First-principles data

Q: What does r2SCAN meta-GGA give for orthorhombic ruthenium silicide (Ru₂Si) in Pnma, No. 62?
A: The net magnetic moment is 0.0 μB/atom.

Q: What does r²SCAN+rVV10 give for the trigonal AlPO₄(101̄0)/trigonal GeO₂(101̄0) interface?
A: The shortest distance across is 1.69 Å.

Task: estimate the r²SCAN+rVV10 result for the hexagonal Ti₂GaN(0001)/hexagonal BaAg₅(0001) interface.
Answer: work of separation 3.22 J/m², shortest distance across 2.84 Å and contact potential 0.723 eV

Q: What does r²SCAN+rVV10 with HSE06 band edges give for the cubic AuZn(110)/tetragonal MgH₂(110) contact (remark: this method failed a lab check: a barrier's change between two metals on one substrate)?
A: The electron barrier is 1.82 eV and the hole barrier is 3.06 eV.

Q: What does r²SCAN+rVV10 with HSE06 band edges give for trigonal Nd₂O₂S(0001) on top of hexagonal MoTe₂(0001) (remark: 4f levels left out)?
A: The valence offset (film less substrate) is -0.379 eV and the conduction offset (film less substrate) is 2.30 eV.

Q: What does HSE06 with spin-orbit coupling where it matters, averaged at 300 K, over all directions give for tetragonal Ca₄As₂O in I4̄2d, No. 122 (carriers: holes)?
A: The mean hole mass in HSE06 is 1.10 mₑ.

Q: What does r²SCAN+rVV10 with HSE06 band edges give for Ru(0001) on La2SiO5(−101) (X1 oxyorthosilicate structure)?
A: The electron barrier is 2.80 eV.

Task: estimate the r2SCAN meta-GGA result for a film of NiRh on HfO₂ (remark: a learned potential made the glass; this method failed a lab check: effective work function on HfO₂).
Answer: effective work function 4.57 eV

Q: What does r²SCAN+rVV10 with HSE06 band edges give for the tetragonal NbAs(103)/orthorhombic NdBO₃(100) contact, coincidence cell 2 (remark: this method failed a lab check: a barrier's change between two metals on one substrate; 4f levels left out)?
A: The electron barrier is 2.49 eV and the hole barrier is 3.93 eV.

Task: estimate the r2SCAN meta-GGA result for monoclinic hafnium oxide (Hf₅O₂) in C2/c, No. 15.
Answer: volume 16 Å³/atom

Task: estimate the r²SCAN with HSE06 band edges result for a film of Nb₃Ba on ZrO₂ (remark: a learned potential made the glass; doubtful).
Answer: hole barrier 4.35 eV

Q: What does r²SCAN+rVV10 give for the tetragonal SrNb₄O₆(001)/cubic Cu(100) interface, coincidence cell 3?
A: The work of separation is 1.37 J/m², the shortest distance across is 2.87 Å and the contact potential is -2.39 eV.